Q: What does r2SCAN + Landauer transport give for Si impurity at the hcp Ru (10-11)[1-210] symmetric tilt GB (substituted for Ru, areal solute concentration 1.52 atoms/nm²) (remark: this method missed its lab check on pure metals' clean boundaries; may not be converged)?
A: The specific resistance added to the clean boundary's is 0.172 fΩ m², the specific resistance is 0.456 fΩ m², the mean electron reflection probability is 42.6 % and the Landauer conductance per area is 0.9331 ×10¹⁵ S/m².

Task: estimate the PBEsol + Landauer transport result for the F-doped Σ5 (310)[001] symmetric tilt grain boundary in bcc Mo (interstitial impurity, 1.27 impurity atoms per nm²) (remark: the same calculation in r2SCAN missed its lab check on pure metals' clean boundaries; may not be converged).
Answer: specific resistance added to the clean boundary's 0.13 fΩ m², specific resistance 0.766 fΩ m², mean electron reflection probability 49.2 % and Landauer conductance per area 0.6426 ×10¹⁵ S/m²

Q: What does PBEsol + Landauer transport give for the sulfur-containing Σ = 7 (321)[-111] symmetrical tilt boundary in face-centred cubic Cu (substituted for Cu, areal solute concentration 4.18 atoms/nm²) (remark: the same calculation in r2SCAN missed its lab check on pure metals' clean boundaries; may not be converged)?
A: The specific resistance added to the clean boundary's is 0.477 fΩ m², the specific resistance is 0.632 fΩ m², the mean electron reflection probability is 42.0 % and the Landauer conductance per area is 0.6639 ×10¹⁵ S/m².